Calculated properties

substrate-free film with 6 layers of cations cut parallel to (100) from a theta-phase Al$_2$O$_3$ crystal (C2/m), 11.8 × 2.9 × 5.6 Å cell setting, 2×1 lateral supercell, uptake of 3 HF per 33 Å² of each surface / r²SCAN+rVV10 (remark: not checked against measurements; some molecules are loosely bound and turn easily; sensitive to the arrangement of H; the k-mesh can miss a band edge) / electron affinity (from the bulk band edge, mean of both faces) 2.49 eV
TiN(111), with a full layer of O in the places of the next N, and H on one O in three, reaction O-H* + MoO2Br2 → O-MoOBr2(OH)*, 0.93 nm² cell, gas at 10 Pa / transition-state theory on optB88-vdW//r²SCAN+rVV10 (remark: r2SCAN+rVV10 missed its lab check on sticking probabilities) / log10 of the reverse rate constant in s⁻¹ (250 °C) 12.1
O3 adsorbed on diamond(100)-(2×1), with one H on each dimer atom, coverage 0.99 per nm², intact / r²SCAN+rVV10 (remark: the gap nearly closes, so it's sensitive to the cell and method) / shortest nonbonded distance from adsorbate O to surface H 2.31 Å / largest change in O-O bond length on adsorption 0.024 Å
the gas-phase dissociative ionization e⁻ + TeMe(vinyl) → Te(vinyl) + CH3⁺ + 2 e⁻ / CCSD(T)//ωB97X-D3(BJ) (remark: not checked against measurements) / thermochemical threshold energy at 0 K 12.02 eV
an isolated pair of neutral B and Si atoms, lowest electronic state found, spin-unrestricted / scalar-relativistic MP2 (remark: less sure, as one determinant describes the pair poorly; unlike r2SCAN's) / net number of unpaired spins (1.4 Å apart) 3
bare tungsten(110), reaction Si(OH)(OtBu)3 → Si(OH)(OtBu)2* + OtBu* (Si(OH)(OtBu)3 = tris(tert-butoxy)(hydroxy)silane), 1.13 nm² supercell / r²SCAN+rVV10 (remark: this method missed its lab check on barriers; crowded by its periodic images; the adsorbed molecule has a nearly broken bond) / activation barrier (from the adsorbed state) 0.19 eV
alpha-quartz SiO$_2$ (No. 154), N at the O position, charge +1, spin 1, about C1 symmetry, nucleus: O with 2 Si at 1.59 to 1.64 Å, 2.6 Å from the atom with the most spin / HSE06 (remark: HSE06, which gave the structure, may spread the hole too far) / isotropic ¹⁷O hyperfine coupling a -5.99 MHz / axial ¹⁷O hyperfine coupling b (A∥ = a + 2b) -5.41 MHz / quadrupole coupling eQVzz/h of ¹⁷O -5.01 MHz / field-gradient asymmetry η 0.09 / net spin on the atom (in its Voronoi cell) 0.062 electrons / net s spin on the atom (in its PAW sphere) 0.002 electrons
(10-10)-oriented AlN whose outermost Al atoms each carry one NH$_2$ and whose outermost N atoms each carry one H, Cl atom (in CH3AlCl; bonded to Al; accepting 3 H bonds from N) of the adsorbed product of the step N-H* + AlMe2Cl → N-AlMeCl* + CH4, at a coverage of 1.08/nm² / PBEsol ΔSCF on r²SCAN+rVV10 geometries (remark: not checked against measurements; the product may have lower forms) / core-level Cl 2p3/2 binding-energy shift (relative to Cl bonded to Al in gaseous AlMe2Cl) -2.12 eV